DFT results

| crystal | symmetry | case | theory | density of states within about 0.2 eV of the Fermi level [states/eV per atom] |
|---|---|---|---|---|
| rhombohedral CoPdGe2Si2 | R3m | (11-20) surface plane, d_slab = 5.9 Å | r²SCAN+rVV10 | 0.501 |